[r2SCAN] ScMnSb2 in P4/nmm, #129: Fermi-level DOS projected onto Sc 3d orbitals (per eV per Sc atom) = 0.24, Fermi-level DOS projected onto Mn 3d orbitals (per eV per Mn atom) = 0.35, Fermi-level DOS projected onto Sb 5s orbitals (per eV per Sb atom) = 0.022, Fermi-level DOS projected onto Sb 5p orbitals (per eV per Sb atom) = 0.14
[r2SCAN] V2Pd9Ag in P4/mmm, #123: Fermi-level DOS projected onto V 3d orbitals (per eV per V atom) = 1.88, Fermi-level DOS projected onto Pd 4d orbitals (per eV per Pd atom) = 0.72, Fermi-level DOS projected onto Ag 4d orbitals (per eV per Ag atom) = 0.13